crystal  symmetry  theory  remark  result  measured
2H-tungsten disulfide  -  rVV10  -  D_calc 7.367 g cm⁻³; mean distance to the closest neighbouring atom 2.443 Å; lattice parameter a 3.217 Å; lattice constant c 12.47 Å; mean distance d_avg of the 3 nearest atoms from the S site 2.443 Å  density = 7.5 g/cm³ (tungstenite, hexagonal, 283 K), a = 3.155, c = 12.35 Å (hexagonal)
GeSn3O4  Cm, #8  HSE06@PBE  -  theoretical direct gap Eg,dir 2.640 eV  -
cesium copper tribromide (CsCuBr3)  P63/mmc, #194  WC  doubtful: it includes the strain energy of another functional's geometry  formation energy from the elements -1.0 eV per atom  -
Os3Ga  Fm-3m, #225  GGA-PBEsol  -  density of states within about 0.2 eV of the Fermi energy 1.020 states/eV per atom; average vF 2.859 10⁵ m/s  -